First-principles data

4H-SiC in P6₃mc, Si(C)-Cl(C) pair, 4H polytype, charge +2, spin 1/2, on the hexagonal site of C and the quasi-cubic site of C, about Cs symmetry, nucleus: C with 4 Si at 1.87 to 1.89 Å, 4.38 Å from the atom with the most spin | r²SCAN on HSE06 geometries | net unpaired spin inside the atomic Voronoi polyhedron: 0.017 electrons
monoclinic HfO₂ in P2₁/c, Sn(Hf)-Sn(Hf) pair, charge +1, spin 1/2, about C1 symmetry, nucleus: Sn with 7 O at 2.03 to 2.36 Å, part of the defect, 2.17 Å from the atom with the most spin | DD-PBE0 on HSE06 geometries | net unpaired spin inside the atomic Voronoi polyhedron: -0.006 electrons